triclinic Ru1 Ta2 Te4 in P1̄ / HSE06 hybrid DFT / theoretical E_g 0.00 eV
orthorhombic Fr1 P1 Ra1 in Pnma / r2SCAN+rVV10 / theoretical E_g 0.98 eV
(NH4)2MnF6 in P63mc / HSE06 hybrid DFT / theoretical E_g 5.70 eV
monoclinic Ga2 O16 P5 Rb1 in Pc / HSE06 hybrid DFT / theoretical E_g 6.70 eV
monoclinic Cl6 K2 Na1 Ru1 in C2/m / HSE06 hybrid DFT / theoretical E_g 1.90 eV
monoclinic Bi7 O18 Ta3 in C2/m / HSE06 hybrid DFT / theoretical E_g 3.55 eV
triclinic O13 Re2 Sb4 in P1̄ / HSE06 hybrid DFT / theoretical E_g 3.69 eV
Mn3Pt12Sb in P4/mmm / r2SCAN meta-GGA / theoretical E_g 0.00 eV
orthorhombic Cs3 Np1 S4 in Cmmm / HSE06 hybrid DFT / theoretical E_g 1.43 eV
Mg6InGa2 in Immm / r2SCAN meta-GGA / theoretical E_g 0.00 eV
monoclinic Eu2 Ge1 S4 in P2₁/m / r2SCAN meta-GGA / theoretical E_g 0.23 eV
GeSi3O8 in P3221 / HSE06 hybrid DFT / theoretical E_g 6.97 eV
tetragonal Ag4 O5 Te1 in I4/m / HSE06 hybrid DFT / theoretical E_g 0.87 eV
tetragonal O2 Pt1 Rb5 Se1 in P4/mmm / HSE06 hybrid DFT / theoretical E_g 1.63 eV
orthorhombic Cl1 O4 Pb1 Tc1 in Pmn2₁ / r2SCAN meta-GGA / theoretical E_g 2.99 eV
rhombohedral Bi1 Lu1 O2 in R3̄m / HSE06 hybrid DFT / theoretical E_g 0.00 eV